First-principles data

Formula & System & Functional & Quadrupole coupling eQVzz/h of ⁷⁵As [MHz] & Net spin on the atom (in its Voronoi cell) [electrons] \\
\hline
ZB GaAs & interstitial C atom, charge +1, spin 1/2, about C2v symmetry, nucleus: As with 1 C at 1.92 Å and 3 Ga at 2.46 to 2.61 Å, 1.92 Å from the atom with the most spin, mean of 2 alike & DD-PBE0 on HSE06 geometries & 82.6 & 0.016 \\